DFT results

[HSE06+D3(BJ)] monoclinic V2S5 (P21/m, No. 11), under biaxial strain of +0.5% in the (001) plane: calculated electronic band gap = 0.47 eV
[SOGGA] orthorhombic BaRh2GeP (Fmm2, No. 42): calculated electronic band gap = 0.00 eV